Calculated properties

With rMS-RPBEl, we obtain for Sr2Zn4AlInSi2 in C2 a near-Fermi-level density of states (DOS, window half-width ≈ 0.2 eV) of 0.223 states/eV per atom.
Calculations on Hf2V2CN2 in Imm2 with HISS yield a near-Fermi-level density of states (DOS, window half-width ≈ 0.2 eV) of 0.149 states/eV per atom.
With PET-OMAD-S (machine-learned potential), we obtain for NbRh2Zn in I4/mmm a G_Hill of 81.21 GPa, a VRH Young's modulus of 216.2 GPa, an elastic constant C11 of 279.5 GPa, an elastic constant C12 of 165.1 GPa, an elastic constant C13 of 187.4 GPa and an elastic constant C33 of 286.7 GPa.
Calculations on NbPtGa in F-43m with r2SCAN-L yield an average volume per atom of 18 Å³ per atom.
With r2SCAN, we obtain for Li2In2Se3Te in C2 an orientationally averaged effective hole mass (harmonic average) of 0.469 mₑ.
With r2SCAN, we obtain for Ag2AlIn in R3m a room-temperature resistivity of 8 micro-ohm cm.
With MACE-MPA-0 (machine-learned potential), we obtain for CuAu2AsS4 in I-42m (on the lattice of CuAu2AsSe4) (remark: without LO-TO splitting) a highest-frequency Γ mode without LO–TO splitting of 194 cm⁻¹.
Calculations on Be2CdZn2S5 in R3m with MACE-MPA-0 (machine-learned potential) (remark: without LO-TO splitting) yield a highest-frequency Γ mode without LO–TO splitting of 578 cm⁻¹.
Calculations on HfZrW2Ge2 in I4mm with LDA yield a computed band gap of 0.0 eV.
Calculations on MgLaAu2Zn2 in P-3m1 with r2SCAN yield a formation energy from the elements of -0.6 eV per atom.
Calculations on TiSb2O6F2 in P-3 with HISS yield a computed minimum direct band gap of 5.570 eV.
Calculations on Ca4PCl5 in C2/m with LDA yield an average volume per atom of 25 Å³ per atom.
With SevenNet-l3i5 (machine-learned potential), we obtain for SnPb3Cl8 in Cm a K_0 of 16 GPa.
Calculations on MgCd3S2Te2 in Amm2 with PBEsol yield an effective mass of electrons of 0.11 mₑ.
With PET-OMAD-S (machine-learned potential), we obtain for Co2NiCu3Sn6 in R-3 (at 4 GPa) an average volume per atom of 17 Å³ per atom.
As measured, AlAs (F-43m) has a formation enthalpy of -27.8 kcal/mol (298 K). With r2SCAN+D3(BJ), we obtain for zinc-blende AlAs in F-43m a formation energy from the elements of -0.6 eV per atom.
With MACE-MPA-0+D3(BJ) (machine-learned potential), we obtain for CdHfN2 in I-42d (remark: without LO-TO splitting) a highest-frequency Γ mode without LO–TO splitting of 703 cm⁻¹.
Calculations on K4Cu4SeS3 in Imm2 (+2.4% equibiaxial strain in (010)) with N12 yield an average volume per atom of 23 Å³ per atom.
With HSE06, we obtain for Pd8Si3Ge in I4mm an average volume per atom of 15 Å³ per atom.
With HSE06, we obtain for CsMgSbBr6 in P312 a computed band gap of 3.8 eV.
Calculations on hcp Ag in P63/mmc ([0001], [11-20] shear strain component = +2.25%) with SCC-DFTB (tight binding) yield a near-Fermi-level density of states (DOS, window half-width ≈ 0.2 eV) of 0.344 states/eV per atom, a ⟨v_F⟩ of 11.39 10⁵ m/s, an E_strain of 0.115 meV per atom and a shear stress of 0.224 GPa.
With WC, we obtain for Ca2Zn2SiAl in P-6m2 (remark: doubtful: it includes the strain energy of another functional's geometry) a formation energy from the elements of -0.3 eV per atom.
Calculations on LaPdHgGa2 in I-4m2 with HSE06 yield a near-Fermi-level density of states (DOS, window half-width ≈ 0.2 eV) of 0.479 states/eV per atom.
With PBEsol, we obtain for BaHgO2 in P63/mmc (remark: doubtful: two programs disagree under PBEsol) an optical anisotropy Δn (n_e − n_o) of 0.284.
With r2SCAN, we obtain for TiCu2Al in Fm-3m (+0.8% biaxial strain in the (001) plane) (remark: without LO-TO splitting) a highest-frequency Γ mode without LO–TO splitting of 304 cm⁻¹.
Calculations on CsNaIn2Si2 in P4mm with PET-MAD-S 1.6 (machine-learned potential) yield a formation energy from the elements of 0.0 eV per atom.
Calculations on Mg4STe3 in P3m1 with PET-OMat-S (machine-learned potential) (remark: without LO-TO splitting) yield a highest-frequency Γ mode without LO–TO splitting of 354 cm⁻¹.
With GFN1-xTB (tight binding), we obtain for GaAl6P4As3 in R3m (+2% equibiaxial strain in (11-20)) an E_strain of 7.058 meV per atom and an avg. in-plane stress (+ = tension) of 2.550 GPa.
With HSEsol, we obtain for SnGe8Si3 in P3m1 a computed minimum direct band gap of 0.173 eV.
With PBEsol, we obtain for CsRbZnSe in F-43m an elastic constant C44 of 12.18 GPa, a Voigt-Reuss-Hill Poisson ratio ν_VRH of 0.284, a longitudinal sound velocity v_l (polycrystalline) of 2.508 km s⁻¹, a polycrystalline transverse sound velocity of 1.376 km s⁻¹ and a Debye temperature derived from elastic moduli of 139.7 K.
With PBEsol, we obtain for ZrSnSi2CGe3 in Cm a Debye temperature derived from elastic moduli of 336.4 K.
With LDA, we obtain for CaIn3 in Pm-3m (remark: without LO-TO splitting) a highest-frequency Γ mode without LO–TO splitting of 189 cm⁻¹.